When a pair made of an aluminum-for-silicon substitution and a boron-for-silicon substitution in 3C-SiC (3C host, defect with charge -1 and Cs point-group symmetry) is calculated with RPBE at r2SCAN's lattice, the average distance between the defect B atom and 3 neighboring C atoms is 1.718 Å.
We ran HSE06 ΔSCF on r2SCAN+rVV10 geometries on an O atom (bonded to N and Si of the surface) of reacted atomic O (turned into H2NO (with NH2 from the slab, on Si)) on α-cristobalite SiO₂(101) slab carrying 4.9 NH₂ per nm² of surface (adsorbed at an areal density of 0.61/nm²) (remark: its lab check passed, but had no case like this; one of several forms of this termination; the surface is metastable, as it has a lower form; other products may be lower) and found that its E_B(O 1s) (adsorbate-free surface E_vac = 0, calibrated to one experimental line) is 537.14 eV and its O 1s binding energy shift relative to the substrate peak is 0.84 eV.